Simulation summary

Compound & Case & Method & Remark & Quadrupole coupling C_Q of ⁷¹Ga [MHz] & Field-gradient asymmetry η \\
\hline
amorphous InGaZnO4 (cooled at 3 K/ps) & Ga atom (bonded to 4 O; 3.41 Å from the defect) at an O vacancy holding one H (charge +1; as H on metal; the missing O was bonded to 2 Ga and 2 Zn; nearest metals Zn at 1.6 Å, Zn at 2.2 Å, Ga at 2.3 Å, Ga at 2.6 Å and Ga at 3.5 Å) & DFT (r2SCAN) & such values missed their lab check; a learned potential made the glass & 8.3 & 0.72 \\